Relaxed structures from a DFT study of Cr on Mo's site beside an adatom of H in free-standing monolayer 2H-MoSe2

They can include metastable forms and reference structures, such as a clean host or a free molecule. Learned potentials proposed many of the starting structures, and made any amorphous part.

A slab (CrHMo35Se72, net moment 1 μB), relaxed in HSE06:
109
Lattice="19.6876 0 0 -9.8438 17.05 0 0 0 19" pbc="T T F"
Se 3.298 1.904 7.227
Se 6.579 1.896 7.243
Se 0 1.953 7.206
Se 4.932 4.75 7.243
Se 1.647 4.771 7.232
Se -8.153 16.074 7.206
Se -4.889 16.091 7.232
Se 9.856 1.896 7.263
Se 13.133 1.893 7.289
Se 16.4 1.861 7.319
Se -1.65 4.744 7.266
Se 8.213 4.742 7.258
Se 11.491 4.737 7.273
Se 14.766 4.729 7.282
Se -3.284 7.579 7.27
Se -0.001 7.588 7.257
Se 3.286 7.593 7.254
Se 6.57 7.587 7.264
Se 9.847 7.583 7.273
Se 13.125 7.578 7.275
Se -4.923 10.417 7.27
Se -1.639 10.421 7.264
Se 1.645 10.427 7.265
Se 4.926 10.428 7.276
Se 8.205 10.427 7.29
Se 11.478 10.424 7.283
Se -6.561 13.249 7.267
Se -3.273 13.255 7.257
Se 0.009 13.262 7.265
Se 3.292 13.268 7.29
Se 6.569 13.272 7.319
Se 9.811 13.272 7.319
Se -1.625 16.1 7.254
Se 1.65 16.103 7.276
Se 4.934 16.103 7.318
Se 8.243 16.126 7.452
Cr 0.188 0.109 8.764
Mo 3.321 -0.001 8.868
Mo 6.574 0 8.895
Mo 9.844 0.001 8.914
Mo 13.112 0 8.944
Mo 4.933 2.848 8.883
Mo 8.208 2.844 8.904
Mo 11.484 2.844 8.926
Mo 14.763 2.846 8.947
Mo -1.647 2.859 8.922
Mo 1.66 2.877 8.868
Mo -3.282 5.69 8.924
Mo 0.006 5.692 8.902
Mo 3.287 5.694 8.895
Mo 6.567 5.687 8.904
Mo 9.847 5.685 8.918
Mo 13.126 5.685 8.927
Mo -4.919 8.527 8.923
Mo -1.639 8.528 8.914
Mo 1.643 8.529 8.909
Mo 4.923 8.525 8.914
Mo 8.205 8.523 8.926
Mo 11.487 8.525 8.927
Mo -6.557 11.363 8.925
Mo -3.278 11.367 8.914
Mo 0.001 11.368 8.915
Mo 3.279 11.364 8.927
Mo 6.555 11.355 8.945
Mo 9.847 11.363 8.948
Mo -8.193 14.195 8.923
Mo -4.911 14.21 8.903
Mo -1.637 14.208 8.909
Mo 1.637 14.208 8.927
Mo 16.352 -0.001 9.021
Mo 4.914 14.204 8.964
Mo 8.175 14.162 9.022
Se 0.02 1.873 10.497
Se 3.285 1.897 10.517
Se 6.56 1.897 10.544
Se 1.651 4.739 10.545
Se 4.922 4.733 10.544
Se -8.213 16.133 10.497
Se -4.915 16.111 10.545
Se 9.835 1.896 10.565
Se 13.111 1.904 10.59
Se 16.413 1.933 10.609
Se 8.2 4.734 10.558
Se 11.481 4.74 10.573
Se -1.626 4.752 10.567
Se 14.766 4.751 10.583
Se -3.275 7.584 10.572
Se 0.005 7.579 10.559
Se 3.28 7.573 10.557
Se 6.559 7.569 10.565
Se 9.845 7.573 10.574
Se 13.129 7.58 10.575
Se -4.913 10.422 10.572
Se -1.639 10.421 10.565
Se 1.634 10.413 10.568
Se 4.908 10.399 10.58
Se 8.204 10.403 10.59
Se 11.498 10.412 10.584
Se 3.258 13.248 10.59
Se 6.521 13.206 10.627
Se 9.88 13.248 10.61
Se -6.542 13.266 10.567
Se -3.278 13.266 10.559
Se -0.009 13.259 10.568
Se -1.646 16.105 10.557
Se 1.616 16.101 10.579
Se 4.853 16.095 10.627
Se 8.112 16.051 10.789
H 7.161 15.505 11.794

A slab (CrHMo35Se72, net moment 1 μB), relaxed in HSE06:
109
Lattice="19.6876 0 0 -9.8438 17.05 0 0 0 19" pbc="T T F"
Se 3.279 1.886 7.238
Se 6.563 1.892 7.223
Se 9.835 1.896 7.223
Se 13.104 1.897 7.235
Se 16.365 1.935 7.226
Se -1.649 4.737 7.224
Se 1.633 4.734 7.217
Se 4.917 4.733 7.225
Se 8.197 4.738 7.223
Se 11.475 4.742 7.224
Se 14.752 4.753 7.231
Se -3.281 7.58 7.222
Se 0 7.572 7.227
Se 3.28 7.575 7.223
Se 6.56 7.579 7.221
Se 9.839 7.582 7.224
Se 13.121 7.584 7.224
Se -4.913 10.414 7.222
Se -1.633 10.415 7.222
Se 1.645 10.418 7.221
Se 4.922 10.419 7.224
Se 8.204 10.425 7.234
Se 11.489 10.419 7.224
Se -6.536 13.246 7.228
Se -3.265 13.252 7.222
Se 0.007 13.257 7.221
Se 3.288 13.267 7.235
Se 6.557 13.261 7.217
Se 9.856 13.263 7.234
Se -8.143 16.085 7.242
Se -4.887 16.089 7.221
Se -1.632 16.098 7.221
Se 1.63 16.102 7.221
Se 4.897 16.114 7.213
Se -0.019 1.845 7.292
Se 8.26 16.169 7.371
Mo 9.841 -0.001 8.874
Mo 16.275 0.082 8.895
Mo 4.927 2.838 8.876
Mo 8.197 2.842 8.873
Mo 11.465 2.849 8.876
Mo 1.65 2.869 8.882
Mo 14.736 2.864 8.885
Mo 17.969 2.871 8.891
Mo -3.283 5.698 8.879
Mo -0.001 5.677 8.877
Mo 3.274 5.682 8.873
Mo 6.557 5.686 8.872
Mo 9.836 5.688 8.873
Mo 13.111 5.696 8.876
Mo -4.919 8.526 8.874
Mo -1.641 8.524 8.874
Mo 1.642 8.526 8.873
Mo 4.922 8.523 8.873
Mo 8.198 8.525 8.875
Mo 11.482 8.529 8.874
Mo -6.551 11.354 8.877
Mo -3.271 11.361 8.874
Mo 0.007 11.364 8.873
Mo 3.283 11.363 8.875
Mo 6.553 11.372 8.88
Mo 9.857 11.365 8.882
Mo 8.186 14.129 8.89
Mo -8.163 14.184 8.887
Mo -4.895 14.198 8.879
Mo -1.63 14.202 8.874
Mo 1.636 14.212 8.875
Mo 4.934 14.222 8.882
Cr -9.637 17.028 8.898
Mo -6.503 17.027 8.887
Mo -3.263 17.046 8.875
Mo 3.255 17.039 8.881
Se 8.248 16.174 10.314
Se 0 1.87 10.488
Se 3.287 1.894 10.525
Se 6.566 1.893 10.526
Se 9.832 1.896 10.525
Se 13.094 1.899 10.527
Se 1.638 4.743 10.536
Se 4.919 4.736 10.522
Se 8.196 4.739 10.522
Se 11.472 4.744 10.526
Se -1.648 4.752 10.541
Se 14.748 4.763 10.528
Se -3.281 7.585 10.529
Se 0.001 7.577 10.522
Se 3.28 7.576 10.522
Se 6.559 7.577 10.524
Se 9.839 7.58 10.524
Se 13.121 7.585 10.525
Se -4.91 10.413 10.527
Se -1.632 10.416 10.524
Se 1.643 10.417 10.525
Se 4.916 10.412 10.526
Se 8.202 10.417 10.524
Se 11.493 10.412 10.53
Se -6.528 13.239 10.533
Se -3.261 13.25 10.528
Se 9.864 13.248 10.537
Se 0.006 13.255 10.526
Se 3.282 13.263 10.519
Se -8.119 16.072 10.547
Se -4.875 16.087 10.539
Se -1.631 16.097 10.527
Se 1.621 16.099 10.532
Se 16.357 1.952 10.556
Se 6.544 13.248 10.551
Se 4.877 16.107 10.557
H 8.167 16.089 11.787

A slab (CrHMo35Se72, charge -1, net moment 2 μB), relaxed in HSE06:
109
Lattice="19.6876 0 0 -9.8438 17.05 0 0 0 19" pbc="T T F"
Se -0.018 1.93 7.25
Se -8.079 16.038 7.183
Se -4.853 16.075 7.24
Se 3.288 1.895 7.256
Se 6.576 1.892 7.264
Se 9.847 1.894 7.288
Se 13.114 1.888 7.318
Se 16.369 1.873 7.345
Se -1.659 4.744 7.285
Se 4.922 4.746 7.269
Se 8.205 4.743 7.283
Se 11.482 4.738 7.298
Se 14.757 4.734 7.311
Se 1.636 4.759 7.259
Se -3.286 7.578 7.294
Se -0.004 7.58 7.286
Se 3.281 7.588 7.282
Se 6.564 7.59 7.289
Se 9.84 7.588 7.297
Se 13.12 7.582 7.3
Se -4.918 10.411 7.291
Se -1.636 10.412 7.288
Se 1.644 10.421 7.291
Se 4.924 10.431 7.302
Se 8.2 10.437 7.315
Se 11.475 10.429 7.304
Se -6.545 13.235 7.286
Se -3.261 13.241 7.276
Se 0.011 13.252 7.288
Se 3.289 13.265 7.318
Se 6.567 13.288 7.346
Se 9.806 13.288 7.337
Se -1.617 16.09 7.273
Se 1.639 16.095 7.298
Se 4.91 16.104 7.336
Se 8.257 16.185 7.534
Cr 0.334 0.069 8.776
Mo 4.93 2.841 8.904
Mo 8.2 2.842 8.926
Mo 1.647 2.873 8.895
Mo 17.99 2.878 8.947
Mo -3.283 5.696 8.95
Mo 0 5.684 8.93
Mo 3.277 5.688 8.921
Mo 6.559 5.687 8.928
Mo 9.838 5.689 8.941
Mo -4.921 8.527 8.946
Mo -1.642 8.525 8.94
Mo 1.639 8.526 8.935
Mo 4.919 8.526 8.94
Mo 8.199 8.529 8.949
Mo 11.48 8.531 8.949
Mo -6.551 11.356 8.945
Mo -3.273 11.359 8.937
Mo 0.001 11.36 8.94
Mo -8.174 14.191 8.933
Mo -4.891 14.199 8.92
Mo -1.632 14.198 8.931
Mo -6.481 17.016 8.88
Mo -3.256 17.04 8.914
Mo -0.005 17.045 8.938
Mo 11.469 2.844 8.95
Mo 14.737 2.852 8.974
Mo 13.115 5.693 8.951
Mo 3.275 11.361 8.953
Mo 6.551 11.365 8.969
Mo 9.846 11.375 8.967
Mo 1.63 14.203 8.953
Mo 4.904 14.208 8.992
Mo 8.176 14.18 9.04
Mo 3.244 17.037 8.971
Mo 16.282 0.018 9.055
Se -0.003 1.84 10.511
Se 3.279 1.879 10.527
Se -8.146 16.114 10.526
Se 6.556 1.89 10.563
Se 9.824 1.894 10.587
Se 13.091 1.9 10.613
Se 16.38 1.951 10.638
Se -1.635 4.749 10.6
Se 1.64 4.724 10.572
Se 4.915 4.725 10.565
Se 8.192 4.734 10.579
Se 11.471 4.742 10.596
Se 14.755 4.759 10.605
Se -3.279 7.584 10.598
Se 0.002 7.572 10.583
Se 3.276 7.568 10.581
Se 6.555 7.571 10.588
Se 9.839 7.578 10.595
Se 13.122 7.585 10.598
Se -4.911 10.418 10.595
Se -1.638 10.414 10.59
Se 1.633 10.408 10.595
Se 4.907 10.402 10.604
Se 8.203 10.414 10.61
Se 11.494 10.42 10.603
Se 3.253 13.244 10.615
Se 6.525 13.222 10.648
Se -6.532 13.26 10.581
Se -3.27 13.255 10.582
Se -0.01 13.25 10.594
Se 9.882 13.268 10.623
Se -4.886 16.095 10.569
Se -1.642 16.095 10.581
Se 1.601 16.094 10.608
Se 4.819 16.09 10.671
Se 8.104 16.097 10.775
H 7.21 15.528 11.817

A slab (CrHMo35Se72, charge -2, net moment 3 μB), relaxed in HSE06:
109
Lattice="19.6876 0 0 -9.8438 17.05 0 0 0 19" pbc="T T F"
Se 3.291 1.901 7.234
Se -0.003 2.023 7.175
Se 1.648 4.803 7.226
Se -8.092 16.036 7.174
Se -4.86 16.076 7.226
Se 6.579 1.89 7.252
Se 9.854 1.89 7.278
Se 13.128 1.877 7.31
Se 16.395 1.851 7.335
Se 8.21 4.74 7.271
Se 11.489 4.732 7.287
Se 14.766 4.726 7.296
Se -1.658 4.779 7.257
Se 4.926 4.753 7.252
Se -3.287 7.587 7.277
Se -0.005 7.602 7.266
Se 3.281 7.604 7.263
Se 6.563 7.59 7.277
Se 9.842 7.585 7.288
Se 13.124 7.577 7.287
Se -4.916 10.41 7.277
Se -1.638 10.421 7.273
Se 1.638 10.429 7.278
Se 4.911 10.425 7.291
Se 8.189 10.431 7.31
Se 11.476 10.425 7.295
Se -6.534 13.225 7.256
Se -3.262 13.245 7.265
Se 0.007 13.254 7.278
Se 3.281 13.261 7.314
Se 6.541 13.262 7.325
Se 9.8 13.275 7.336
Se -1.618 16.09 7.263
Se 1.64 16.091 7.291
Se 4.912 16.085 7.326
Se 8.305 16.162 7.584
Cr 0.377 0.217 8.729
Mo 4.931 2.847 8.883
Mo 8.205 2.84 8.913
Mo 11.479 2.838 8.939
Mo -1.669 2.918 8.913
Mo 1.662 2.926 8.859
Mo -3.28 5.707 8.931
Mo 0.004 5.711 8.906
Mo 3.281 5.71 8.901
Mo 6.562 5.687 8.913
Mo 9.844 5.684 8.928
Mo 13.125 5.686 8.936
Mo -4.919 8.527 8.932
Mo -1.643 8.535 8.924
Mo 1.637 8.536 8.921
Mo 4.913 8.525 8.928
Mo 8.197 8.523 8.939
Mo 11.486 8.524 8.936
Mo -6.542 11.356 8.931
Mo -3.274 11.36 8.924
Mo -0.004 11.364 8.93
Mo 3.264 11.355 8.946
Mo -8.15 14.147 8.912
Mo -4.896 14.198 8.906
Mo -1.633 14.2 8.921
Mo 1.622 14.2 8.946
Mo -6.479 17.027 8.859
Mo -3.259 17.036 8.901
Mo -0.004 17.043 8.928
Mo 14.756 2.844 8.957
Mo 6.524 11.352 8.964
Mo 9.841 11.358 8.957
Mo 8.122 14.106 9.045
Mo 4.896 14.193 8.99
Mo 3.249 17.025 8.964
Mo 6.434 17.034 9.045
Se 0.019 1.904 10.489
Se 3.272 1.89 10.496
Se 6.552 1.891 10.545
Se 4.914 4.729 10.544
Se -8.183 16.115 10.49
Se 9.829 1.892 10.575
Se 13.109 1.894 10.598
Se 16.417 1.94 10.607
Se 8.195 4.732 10.564
Se 11.48 4.737 10.581
Se -1.628 4.77 10.578
Se 1.647 4.754 10.552
Se 14.768 4.751 10.588
Se -3.278 7.589 10.583
Se 0 7.585 10.567
Se 3.272 7.575 10.569
Se 6.553 7.567 10.575
Se 9.842 7.574 10.581
Se 13.127 7.579 10.583
Se -4.91 10.417 10.583
Se -1.642 10.419 10.579
Se 1.623 10.41 10.586
Se 4.892 10.39 10.599
Se 8.195 10.406 10.597
Se 11.498 10.415 10.588
Se 3.24 13.238 10.608
Se 9.888 13.249 10.606
Se -6.526 13.255 10.578
Se -3.275 13.258 10.568
Se -0.017 13.251 10.586
Se -4.903 16.099 10.552
Se -1.647 16.097 10.569
Se 1.6 16.092 10.599
Se 6.489 13.188 10.672
Se 4.823 16.077 10.67
Se 8.135 16.064 10.723
H 7.269 15.564 11.826

A slab (CrHMo35Se72, charge +1), relaxed in rev-vdW-DF2:
109
Lattice="19.8217 0 0 -9.9108 17.1661 0 0 0 19" pbc="T T F"
Se 0.015 1.849 7.243
Se 3.312 1.912 7.186
Se 6.609 1.909 7.18
Se 9.91 1.909 7.178
Se 13.211 1.91 7.189
Se 16.508 1.919 7.178
Se -1.645 4.752 7.19
Se 1.653 4.762 7.181
Se 4.958 4.769 7.18
Se 8.26 4.769 7.179
Se 11.561 4.769 7.178
Se 14.864 4.772 7.181
Se -3.303 7.624 7.182
Se 0.001 7.624 7.183
Se 3.304 7.625 7.181
Se 6.609 7.627 7.178
Se 9.911 7.628 7.178
Se 13.215 7.63 7.179
Se -4.959 10.494 7.182
Se -1.652 10.49 7.182
Se 1.654 10.49 7.181
Se 4.957 10.486 7.182
Se 8.26 10.487 7.189
Se 11.565 10.486 7.182
Se 6.608 13.343 7.179
Se 9.916 13.337 7.178
Se -6.618 13.365 7.19
Se -3.308 13.355 7.183
Se 0.001 13.353 7.181
Se 3.31 13.355 7.191
Se -4.96 16.217 7.181
Se -1.655 16.215 7.181
Se 1.649 16.216 7.182
Se 4.949 16.218 7.179
Se -8.301 16.255 7.243
Se 8.318 16.247 7.312
Cr 0.074 0.043 8.887
Mo 3.316 0.009 8.866
Mo 6.605 0.004 8.855
Mo 9.908 0.004 8.854
Mo 16.447 0.05 8.872
Mo 18.166 2.843 8.866
Mo 1.666 2.867 8.866
Mo 4.964 2.866 8.857
Mo 8.26 2.862 8.853
Mo 11.557 2.864 8.855
Mo 14.864 2.873 8.862
Mo 0.006 5.715 8.858
Mo 3.305 5.718 8.855
Mo 6.609 5.723 8.853
Mo 9.911 5.722 8.852
Mo 13.212 5.724 8.854
Mo 16.518 5.716 8.857
Mo -4.956 8.583 8.853
Mo -1.651 8.58 8.854
Mo 1.653 8.581 8.854
Mo 4.958 8.579 8.854
Mo 8.259 8.577 8.855
Mo 11.563 8.58 8.854
Mo -3.306 11.446 8.854
Mo 0.002 11.445 8.853
Mo 3.308 11.44 8.856
Mo 6.602 11.441 8.862
Mo 9.92 11.436 8.862
Mo 13.209 11.447 8.857
Mo 8.267 14.219 8.872
Mo -4.959 14.314 8.858
Mo -1.653 14.307 8.854
Mo 1.65 14.31 8.856
Mo 4.971 14.314 8.863
Mo 11.545 14.31 8.866
Mo 3.298 17.163 8.862
Se 8.324 16.25 10.319
Se 0.023 1.879 10.504
Se 3.322 1.918 10.54
Se 6.614 1.91 10.53
Se 9.907 1.91 10.529
Se 13.203 1.914 10.53
Se -1.647 4.763 10.532
Se 1.657 4.774 10.538
Se 4.961 4.773 10.53
Se 8.26 4.769 10.526
Se 11.56 4.771 10.528
Se 14.86 4.781 10.533
Se -3.303 7.628 10.527
Se 0.001 7.628 10.527
Se 3.304 7.627 10.527
Se 6.608 7.625 10.529
Se 9.912 7.625 10.528
Se 13.215 7.63 10.527
Se -4.956 10.492 10.527
Se -1.652 10.49 10.525
Se 1.651 10.489 10.527
Se 4.951 10.479 10.532
Se 8.259 10.477 10.53
Se 11.57 10.478 10.533
Se 6.596 13.33 10.55
Se -6.61 13.359 10.531
Se -3.304 13.353 10.527
Se -0.001 13.352 10.527
Se 3.304 13.352 10.525
Se -8.272 16.247 10.504
Se -4.948 16.214 10.538
Se -1.654 16.214 10.527
Se 1.64 16.214 10.532
Se 4.931 16.213 10.55
Se 16.499 1.937 10.554
Se 9.927 13.32 10.554
H 8.354 16.267 11.822

A slab (CrHMo35Se72, net moment 1 μB), relaxed in rev-vdW-DF2:
109
Lattice="19.8217 0 0 -9.9108 17.1661 0 0 0 19" pbc="T T F"
Se 0.004 1.897 7.223
Se 3.314 1.913 7.208
Se 6.617 1.907 7.222
Se 9.92 1.908 7.238
Se -1.656 4.752 7.246
Se 1.651 4.781 7.213
Se 4.961 4.777 7.221
Se 8.266 4.772 7.234
Se 11.568 4.768 7.247
Se -3.306 7.624 7.247
Se -0.003 7.63 7.235
Se 3.306 7.636 7.231
Se 6.612 7.637 7.238
Se 9.914 7.634 7.246
Se 13.215 7.629 7.25
Se -4.961 10.491 7.246
Se -1.653 10.49 7.24
Se 1.656 10.495 7.24
Se 4.962 10.5 7.247
Se -3.305 13.349 7.236
Se -6.623 13.356 7.246
Se 0.006 13.352 7.24
Se -8.265 16.22 7.223
Se -4.944 16.205 7.213
Se -1.645 16.211 7.231
Se 1.663 16.213 7.248
Se 13.222 1.906 7.259
Se 16.511 1.876 7.283
Se 14.869 4.759 7.257
Se 8.262 10.497 7.258
Se 11.556 10.497 7.257
Se 3.318 13.359 7.258
Se 6.628 13.374 7.289
Se 9.88 13.361 7.282
Se 4.985 16.219 7.289
Se 8.322 16.249 7.394
Cr 0.111 0.064 8.798
Mo 3.32 0 8.877
Mo 6.607 -0.001 8.896
Mo 9.91 0 8.91
Mo 13.209 0.003 8.934
Mo 18.162 2.846 8.925
Mo 1.661 2.874 8.877
Mo 4.962 2.865 8.887
Mo 8.261 2.861 8.903
Mo 11.562 2.862 8.921
Mo 14.865 2.86 8.942
Mo -3.299 5.718 8.922
Mo 0.006 5.718 8.903
Mo 3.304 5.722 8.895
Mo 6.608 5.723 8.902
Mo 9.912 5.723 8.914
Mo 13.216 5.722 8.923
Mo -4.954 8.584 8.92
Mo -1.651 8.582 8.912
Mo 1.653 8.583 8.906
Mo 4.956 8.582 8.91
Mo 8.26 8.582 8.921
Mo 11.563 8.584 8.923
Mo -6.608 11.449 8.922
Mo -3.304 11.445 8.912
Mo 0 11.444 8.911
Mo 3.305 11.444 8.92
Mo 6.607 11.438 8.933
Mo 9.909 11.444 8.941
Mo -4.956 14.313 8.904
Mo -1.651 14.306 8.907
Mo 1.652 14.305 8.921
Mo 11.546 14.305 8.925
Mo 16.506 0.006 9.005
Mo 4.955 14.305 8.951
Mo 8.259 14.292 9.005
Se 0.023 1.833 10.504
Se 3.307 1.909 10.55
Se -8.312 16.269 10.504
Se 6.603 1.908 10.567
Se 9.902 1.907 10.584
Se 13.202 1.913 10.607
Se 16.521 1.937 10.633
Se -1.635 4.763 10.588
Se 1.657 4.758 10.57
Se 4.954 4.764 10.567
Se 8.254 4.766 10.578
Se 11.559 4.77 10.592
Se 14.867 4.778 10.601
Se -3.298 7.629 10.591
Se 0.004 7.624 10.578
Se 3.302 7.621 10.576
Se 6.603 7.622 10.583
Se 9.911 7.625 10.592
Se 13.217 7.631 10.594
Se -4.952 10.495 10.591
Se -1.652 10.49 10.584
Se 1.648 10.484 10.584
Se 4.947 10.476 10.593
Se 8.258 10.477 10.606
Se 11.572 10.486 10.6
Se 3.289 13.343 10.604
Se 6.586 13.315 10.627
Se 9.938 13.339 10.633
Se -6.604 13.368 10.588
Se -3.306 13.357 10.578
Se -0.007 13.35 10.585
Se -4.962 16.222 10.571
Se -1.66 16.215 10.576
Se 1.636 16.212 10.594
Se 4.913 16.212 10.627
Se 8.195 16.175 10.8
H 7.194 15.594 11.792

A slab (CrHMo35Se72, charge -1, net moment 2 μB), relaxed in rev-vdW-DF2:
109
Lattice="19.8217 0 0 -9.9108 17.1661 0 0 0 19" pbc="T T F"
Se 3.307 1.905 7.236
Se 6.618 1.906 7.244
Se 1.643 4.774 7.243
Se 4.954 4.776 7.249
Se -8.17 16.174 7.179
Se -4.901 16.19 7.222
Se -0.017 1.893 7.264
Se 9.915 1.908 7.265
Se 13.206 1.906 7.292
Se 16.481 1.891 7.312
Se -1.665 4.76 7.269
Se 8.26 4.777 7.262
Se 11.562 4.774 7.276
Se 14.86 4.769 7.288
Se -3.305 7.627 7.275
Se -0.002 7.626 7.268
Se 3.304 7.635 7.262
Se 6.609 7.643 7.268
Se 9.909 7.643 7.276
Se 13.211 7.638 7.279
Se -4.953 10.487 7.272
Se -1.645 10.484 7.268
Se 1.66 10.493 7.27
Se 4.962 10.506 7.279
Se 8.261 10.512 7.292
Se 11.555 10.506 7.283
Se -6.599 13.34 7.268
Se -3.286 13.336 7.256
Se 0.014 13.345 7.267
Se 3.32 13.362 7.294
Se 6.628 13.392 7.323
Se 9.879 13.382 7.31
Se -1.63 16.203 7.253
Se 1.658 16.209 7.274
Se 4.964 16.223 7.312
Se 8.338 16.308 7.495
Cr 0.305 0.022 8.801
Mo 1.65 2.871 8.904
Mo 4.961 2.859 8.907
Mo 8.256 2.862 8.927
Mo 11.549 2.866 8.949
Mo -0.001 5.715 8.934
Mo 3.296 5.719 8.924
Mo 6.602 5.727 8.929
Mo 9.906 5.73 8.941
Mo -4.952 8.587 8.948
Mo -1.651 8.582 8.942
Mo 1.652 8.583 8.937
Mo 4.953 8.587 8.94
Mo 8.256 8.591 8.949
Mo -6.598 11.443 8.948
Mo -3.295 11.44 8.938
Mo 0.005 11.44 8.941
Mo -8.244 14.307 8.937
Mo -4.929 14.303 8.922
Mo -1.642 14.298 8.931
Mo -6.543 17.134 8.886
Mo -3.284 17.158 8.916
Mo -0.001 17.163 8.936
Mo 16.424 0.038 9.046
Mo 14.841 2.872 8.972
Mo 18.104 2.874 8.954
Mo -3.299 5.728 8.952
Mo 13.206 5.733 8.951
Mo 11.56 8.594 8.95
Mo 3.303 11.444 8.952
Mo 6.604 11.451 8.965
Mo 9.915 11.459 8.968
Mo 1.649 14.304 8.951
Mo 4.951 14.317 8.988
Mo 8.255 14.303 9.034
Mo 3.281 17.158 8.966
Se -0.006 1.82 10.525
Se 3.304 1.89 10.559
Se 6.6 1.904 10.588
Se 9.893 1.908 10.609
Se 13.183 1.914 10.633
Se 1.648 4.744 10.598
Se -1.643 4.768 10.624
Se 4.948 4.757 10.59
Se 8.248 4.768 10.602
Se 11.551 4.776 10.618
Se 14.856 4.791 10.628
Se -3.299 7.633 10.621
Se 0.003 7.621 10.607
Se 3.299 7.618 10.604
Se 6.601 7.626 10.61
Se 9.907 7.633 10.618
Se 13.213 7.64 10.621
Se -4.945 10.494 10.619
Se -1.646 10.487 10.613
Se 1.649 10.482 10.616
Se 4.948 10.481 10.624
Se 8.261 10.491 10.632
Se 11.573 10.497 10.627
Se -3.293 13.35 10.604
Se -0.004 13.345 10.614
Se 3.288 13.343 10.634
Se -6.585 13.363 10.604
Se -8.23 16.247 10.551
Se -4.928 16.209 10.593
Se -1.652 16.208 10.602
Se 1.624 16.208 10.627
Se 16.487 1.961 10.67
Se 6.589 13.33 10.661
Se 9.949 13.365 10.65
Se 4.879 16.213 10.682
Se 8.189 16.227 10.795
H 7.245 15.618 11.821

A slab (CrHMo35Se72, charge -2, net moment 3 μB), relaxed in rev-vdW-DF2:
109
Lattice="19.8217 0 0 -9.9108 17.1661 0 0 0 19" pbc="T T F"
Se 3.303 1.907 7.219
Se 6.617 1.9 7.235
Se -0.008 1.998 7.181
Se -1.665 4.789 7.249
Se 1.653 4.821 7.211
Se 4.954 4.78 7.235
Se -0.003 7.649 7.25
Se 3.305 7.653 7.246
Se -6.597 13.331 7.25
Se -8.186 16.161 7.182
Se -4.91 16.187 7.211
Se -1.631 16.201 7.246
Se 9.921 1.902 7.258
Se 13.22 1.896 7.287
Se 16.504 1.875 7.303
Se 8.264 4.771 7.253
Se 11.569 4.765 7.268
Se 14.869 4.761 7.277
Se -3.304 7.636 7.262
Se 6.608 7.641 7.258
Se 9.911 7.636 7.268
Se 13.217 7.631 7.27
Se -4.951 10.487 7.262
Se -1.646 10.494 7.257
Se 1.657 10.503 7.259
Se 4.955 10.505 7.27
Se 8.252 10.501 7.287
Se 11.557 10.496 7.278
Se -3.288 13.339 7.25
Se 0.013 13.349 7.259
Se 3.321 13.362 7.293
Se 6.616 13.371 7.307
Se 9.876 13.354 7.303
Se 1.664 16.205 7.27
Se 4.976 16.21 7.306
Se 8.386 16.286 7.542
Cr 0.344 0.201 8.756
Mo 1.657 2.928 8.869
Mo 4.957 2.862 8.889
Mo 8.259 2.856 8.916
Mo 11.559 2.858 8.94
Mo 18.129 2.903 8.925
Mo -3.296 5.738 8.938
Mo 0.004 5.741 8.913
Mo 3.299 5.742 8.906
Mo 6.603 5.724 8.916
Mo 9.911 5.722 8.931
Mo 13.215 5.725 8.94
Mo -4.949 8.587 8.937
Mo -1.65 8.592 8.93
Mo 1.651 8.595 8.924
Mo 4.95 8.587 8.93
Mo 8.255 8.581 8.94
Mo 11.565 8.582 8.94
Mo -6.59 11.442 8.938
Mo -3.295 11.441 8.93
Mo 0.003 11.446 8.932
Mo 3.298 11.441 8.946
Mo 11.576 14.247 8.926
Mo -4.938 14.3 8.913
Mo -1.642 14.299 8.924
Mo 1.647 14.302 8.946
Mo -6.547 17.137 8.869
Mo -3.289 17.152 8.906
Mo 0.001 17.159 8.93
Mo 16.431 0.017 9.038
Mo 14.86 2.864 8.961
Mo 6.585 11.443 8.961
Mo 9.911 11.437 8.961
Mo 8.233 14.221 9.038
Mo 4.956 14.306 8.986
Mo 3.291 17.147 8.961
Se 0.016 1.892 10.516
Se 3.289 1.899 10.529
Se -8.267 16.234 10.516
Se 6.593 1.902 10.571
Se 9.898 1.904 10.598
Se 13.2 1.908 10.622
Se 16.522 1.954 10.645
Se -1.636 4.786 10.602
Se 1.654 4.776 10.581
Se 4.944 4.758 10.571
Se 8.249 4.762 10.589
Se 11.559 4.769 10.606
Se 14.869 4.784 10.615
Se -3.295 7.638 10.609
Se 0.004 7.635 10.594
Se 3.297 7.627 10.593
Se 6.598 7.619 10.598
Se 9.91 7.625 10.606
Se 13.219 7.632 10.609
Se -4.944 10.493 10.609
Se -1.648 10.493 10.604
Se 1.644 10.486 10.609
Se 4.938 10.473 10.62
Se 8.252 10.477 10.622
Se 11.578 10.484 10.615
Se -0.007 13.347 10.609
Se 3.285 13.341 10.627
Se 9.953 13.33 10.646
Se -6.585 13.357 10.602
Se -3.297 13.352 10.594
Se -4.948 16.211 10.581
Se -1.657 16.208 10.593
Se 1.628 16.206 10.62
Se 6.57 13.301 10.679
Se 4.892 16.205 10.68
Se 8.223 16.192 10.753
H 7.285 15.649 11.819
